## LaRuSi2 [P21/m, no. 11], crystal structure from r2SCAN, cell edges b, a, c in order of increasing length
PBEsol results
ρ_0λ from the directionally averaged conductivity in the constant-mean-free-path approximation: 20.4 ×10⁻¹⁶ Ω m²

## dichromium boride [I4/mcm, no. 140], r2SCAN-relaxed structure
r2SCAN results
remark: the lattice has imaginary phonons at 295 K in one or more functionals
a-axis ρ₀λ figure of merit in the constant-mean-free-path approximation: 12.8 ×10⁻¹⁶ Ω m²
(ρ₀λ)_c, constant mean free path: 5.46 ×10⁻¹⁶ Ω m²
ρ_0λ from the directionally averaged conductivity in the constant-mean-free-path approximation: 8.83 ×10⁻¹⁶ Ω m²